First-principles data

With DD-PBE0 on HSE06 geometries, we obtain for Si-site C adjacent to N-site C (C(Si)–C(N)) in β-silicon nitride (charge +2, spin 1/2, on the N site with 3 Si at a mean 1.73 Å, about Cs symmetry, nucleus: Si with 4 N at 1.71 to 1.74 Å, 2.78 Å from the atom with the most spin, mean of 2 alike) (remark: the isotropic part lacks core polarization) a ²⁹Si isotropic hyperfine coupling constant of -69.4 MHz and a silicon-29 dipolar hyperfine coupling constant (A∥ − A_iso)/2 of -5.02 MHz.